DFT results

When the gas-phase ion-pair formation e⁻ + RhMeCl2 → RhMeCl⁺ + Cl⁻ + e⁻ is calculated with PBE0-D3(BJ)//ωB97X-D3(BJ) (remark: not checked against measurements; a ground state's spin is unsure), the 0 K thermochemical limit for the reaction is 8.14 eV.
We ran r²SCAN+rVV10 on HfO₂:(Al,V) in the polar Pca2₁ phase, on 6.25% and 6.25% of cation sites respectively (stress-free, one quasi-random Hf28Al2V2O64 cell) (remark: not checked against measurements) and found that its cell parameter a is 5.290 angstrom, its b is 4.962 angstrom and its c-axis lattice constant is 5.027 angstrom.
When Mo self-diffusion along the Σ19 (116)[1-10] symmetric tilt grain boundary in bcc Mo is calculated with GGA-PBEsol (remark: the same calculation in r2SCAN missed its lab check), the Mo monovacancy formation energy is 0.99 eV and the formation energy E_f of the Mo self-interstitial defect is 0.32 eV.
When a Ga atom (neighbours O at 1.80, 1.82 and 1.90 Å; nearest metal Ga at 2.95 Å; 1.76 Å from the defect) with the most spin in its sphere at an O vacancy (charge +1; the missing O was bonded to 2 Ga and 1 Zn; nearest metals Ga at 1.8 Å, Ga at 1.8 Å, Zn at 2.2 Å, Ga at 3.2 Å and In at 3.4 Å) in InGaZnO₄ (amorphous, low density, 5.24 g/cm³) is calculated with r²SCAN (remark: not checked against measurements; a learned potential made the glass; this method's Ga and In couplings were 30 to 70% too small in two measured radicals; the isotropic part lacks core polarization; this form is never the stable one in HSE06), the isotropic average Tr(A)/3 of the ⁶⁹Ga hyperfine tensor is 850 MHz, the ⁶⁹Ga principal HFCC (smallest in magnitude) is 800 MHz, the intermediate-magnitude ⁶⁹Ga A-tensor principal component is 807 MHz and the largest-magnitude ⁶⁹Ga A-tensor principal component is 944 MHz.
We ran r²SCAN+rVV10 on the Ruddlesden-Popper phase Sr₄Ti₃O₁₀ ((001) film at +0.5% biaxial strain, space group I4/mmm, the ideal Ruddlesden-Popper cell's axes a ≤ b) (remark: this method missed its lab check; functionals disagree on whether it's polar; r2SCAN+rVV10 missed a lab check of how strain shifts anatase's soft mode) and found that its soft-mode frequency (E ∥ a) is 28 cm-1, its soft-mode frequency along the b axis is 28 cm-1, its soft phonon frequency for polarization along c is 181 cm-1, its fractional soft-mode contribution to ε_ion along a is 0.58, its Δε_soft/ε_ion along b is 0.58 and its relative weight of the soft mode in the phonon part of the permittivity (E ∥ c) is 0.29.
When the reaction OH* + toluidine → C7H8N* + H2O (toluidine = p-toluidine) on amorphous SiO₂ with 4.1 OH/nm² (1.45 nm² cell, gas at 10 Pa) is calculated with transition-state theory on ωB97M-V//r²SCAN+rVV10 (remark: not checked against measurements; one patch of a glass that a learned potential made; the slab has a lower form), the E_a for desorption of the gaseous product (Arrhenius, 250 °C) is 0.39 eV and the log10 of the desorption rate constant of the gaseous product in s⁻¹ at 250 °C is 11.9.
We ran r²SCAN on a Ga vacancy near the interface of Al2O3 on GaN(0001) (4.2 Å into the GaN from interface 2, the N face, (000-1), of GaN against Al2O3, at a site bonded to 4 N) (remark: one site in one model; the defect moves or rebonds away from this site; includes a wider rearrangement of the stack; not converged with the cell's size; an unsure charge correction; the same calculation in HSE06 missed its lab check) and found that its defect effective U parameter centered on charge state +3 is 1.00 eV.
When the reaction Rh(C2H5)Cl2* → RhCl2* + C2H5* on Rh(111) is calculated with rev-vdW-DF2 (remark: this method missed its lab check), the reaction barrier measured from the adsorbed reactant is 0.53 eV.
When the formation of Cl⁻ and neutral TaCl₄(thf) by DEA to TaCl₅(thf) in the gas phase (thf: tetrahydrofuran) is calculated with ωB97M-V//ωB97X-D3(BJ) (remark: not checked against measurements), the 0 K thermochemical limit for the reaction is -0.01 eV.
We ran transition-state theory on r²SCAN+rVV10 on the reaction SiMe3(NMe2) → SiMe3* + NMe2* (SiMe3(NMe2) = (dimethylamino)trimethylsilane) on bare (10-10) face of ruthenium (0.92 nm² cell, gas at 10 Pa) (remark: this method missed its lab check on sticking probabilities; r2SCAN+rVV10's magnetism here may be an artefact; the product can fall back, so it assumes a further step that takes 1 s; with estimated vibrations) and found that its log10 of net reaction events per site per second at 150 °C, disregarding competing reactions is 0.1, its log10 of net reaction events per site per second at 250 °C, disregarding competing reactions is 2.3, its log10 of net reaction events per site per second at 350 °C, disregarding competing reactions is 1.9 and its log10 of net reaction events per site per second at 450 °C, disregarding competing reactions is -0.1.
We ran rev-vdW-DF2 on cyclo[CCCHCHCHCH] adsorbed on Al-terminated Al3Ti(110) (remark: this method missed its lab check) and found that its reaction energy of formation from gaseous CH₄ and gaseous H₂ is 6.84 eV.
When the gas-phase reaction TiCpH(NMe2)2 → TiCp(NMe2) + HNMe2 is calculated with transition-state theory on ωB97M-V//PBE0-D3(BJ) (remark: not checked against measurements; the saddle lies below the separated products; unsure, as CCSD(T) disagrees; the program warned about an electronic state; the products need a change of spin), the log10 of the high-pressure-limit rate constant in s⁻¹ at 200 °C is -4.4, the log10 of the high-pressure-limit rate constant in s⁻¹ at 300 °C is -1.3 and the log10 of the high-pressure-limit rate constant in s⁻¹ at 400 °C is 0.9.
We ran r²SCAN-D4//ωB97X-D3(BJ) on gaseous ScF3 (name: scandium trifluoride) and found that its adiabatic ionisation energy is 12.58 eV.
We ran PBEsol on r²SCAN geometries on the recoil ejection of Al from the surface of bare Al(100) (kick 25° from the outward normal at a random open azimuth to the Al atom, which has 8 Al-Al bonds to the surface and is outermost, 1.27 nm² cell at 0 K) (remark: the same calculation in r2SCAN missed its lab check on differences between elements' cohesive energies) and found that its energy cost of removing a neutral aluminum atom with all atomic positions fixed is 4.42 eV.
When the reaction SiH3I* → SiH3* + I* on Ni/Si-terminated NiSi(111) is calculated with r²SCAN+rVV10//rev-vdW-DF2 (remark: the same calculation in rev-vdW-DF2 missed its lab check; the saddle is mainly another motion than the bond's breaking), the reaction barrier measured from the adsorbed reactant is 0.23 eV and the transition-state energy relative to the gas-phase reactant is -0.36 eV.
When Ti(CH3)Cp2 adsorbed on Si-terminated C49-TiSi2(021) (axes a < c < b) is calculated with optB88-vdW//rev-vdW-DF2 (remark: the same calculation in rev-vdW-DF2 missed its lab check; some starts fell apart, so it may be short-lived), the formation energy with Ti(s), CH₄(g) and H₂(g) as reference states is 9.66 eV.